DFT results

(12-3)-oriented MnFe3Ga surface [P2_1/m]
functional: r2SCAN
surface energy: 2.00 J/m²

Mg2ZnTe3 [Cmc21], (110) surface
functional: r2SCAN
surface energy: 0.30 J/m²

(100)-oriented ordered Mg2.875Hg0.125N2 surface [P1]
functional: r2SCAN
surface energy: 1.42 J/m²

BaPtSi3 [I4mm], (001) surface
functional: r2SCAN
surface energy: 0.96 J/m²

(100)-oriented ordered HfGa0.5Al0.5 surface [P4/mmm]
functional: r2SCAN
surface energy: 1.58 J/m²

(131)-oriented Mn2Co3Ni surface [Cmmm]
functional: r2SCAN
surface energy: 2.22 J/m²

HfGe11S24 [P2], (103) surface
functional: r2SCAN+rVV10
remark: may be polar
surface energy: 0.63 J/m²

(20-1)-oriented Sr4Ti4Ge5O22 surface [P2_1/c]
functional: r2SCAN
surface energy: 1.06 J/m²

(113)-oriented SnGe15Si8 surface [P-42m]
functional: r2SCAN
remark: may be polar
surface energy: 1.30 J/m²

(010)-oriented Mg22SnTe24 surface [Pmm2]
functional: r2SCAN
surface energy: 0.36 J/m²

Au3Zn [I4/mmm], (101) surface
functional: r2SCAN
surface energy: 0.97 J/m²

(310)-oriented AgMg8Cd7Te16 surface [P1]
functional: r2SCAN
surface energy: 0.29 J/m²

Cu6PtO8 [Immm], (110) surface
functional: r2SCAN
surface energy: 0.86 J/m²

Mg2PtIn [P63/mmc], (10-10) surface
functional: r2SCAN
surface energy: 1.12 J/m²

(100)-oriented CdBe2Se3 surface [Cmc2_1]
functional: r2SCAN
surface energy: 0.40 J/m²

(010)-oriented Ti3BO surface [Pmn2_1]
functional: r2SCAN
surface energy: 2.53 J/m²